Calculations on Al3B2N6Y (P3m1, #156) (at 10 GPa) with HSE06@PBE yield a theoretical band gap of 2.8 eV.